Mg5ZnSSe2Te3 in Pm
functional: MACE-MPA-0 (machine-learned potential)
heat of formation: -0.99 eV/atom

Ge2TaZn in P4/mmm, #123
functional: MS1
heat of formation: 0.09 eV/atom

Al2InN3Ti6 in C2/m, #12
functional: SG4
heat of formation: -1.18 eV/atom

B4MoNbTa2 in Amm2, #38
functional: HSE06
heat of formation: -0.85 eV/atom

BiBr2H in P63/mmc, #194
functional: r2SCAN+rVV10
heat of formation: -0.52 eV/atom

AsCuGa2Te2 in I-4m2, #119
functional: LDA
heat of formation: -0.26 eV/atom

Nb3Au in Pm-3n
functional: r2SCAN+rVV10
heat of formation: -0.14 eV/atom

Ge2MoRu3 in P4/mmm, #123
functional: PBEsol
heat of formation: -0.19 eV/atom

Al2AuBaGe in I4mm, #107
functional: rev-vdW-DF2
remark: doubtful: it includes the strain energy of another functional's geometry
heat of formation: -0.60 eV/atom

Br4ClNbRb2Se in I4mm, #107
functional: r2SCAN+D3(BJ)-ATM
heat of formation: -1.65 eV/atom

CsLi2Cl2I in P21/m
functional: PET-MAD-S 1.6 (machine-learned potential)
heat of formation: -1.97 eV/atom

AuTa in Pm-3m, #221, m/n superlattice, m = 1, n = 1
functional: rMS-RPBEl
heat of formation: 0.13 eV/atom